We ran PBEsol on HSE06 geometries on a Cu-for-Ti substitution in rutile TiO$_2$ (charge 0, spin 3/2, about C1 symmetry, nucleus: Ti with 6 O at 1.88 to 2.10 Å, 3.49 Å from the atom with the most spin) (remark: hardly checked against measurements for such a metal; a lower, rearranged state exists) and found that its isotropic ⁴⁷Ti hyperfine coupling a is -0.43 MHz and its axial ⁴⁷Ti hyperfine coupling b (A∥ = a + 2b) is -0.17 MHz.
When the complex formed by an interstitial H atom and a Ti-for-Si substitution in beta-Si$_3$N$_4$ (charge 0, spin 1/2, about Cs symmetry, nucleus: Ti with 5 N at 1.91 to 2.54 Å and 1 H at 2.32 Å, part of the defect and with the most spin) is calculated with DD-PBE0 on HSE06 geometries (remark: transition-metal guests' couplings missed their lab check; much of the isotropic part may be the PAW potential's error; the orbital term is left out, and may be large), the isotropic ⁴⁷Ti hyperfine coupling a is 39.9 MHz.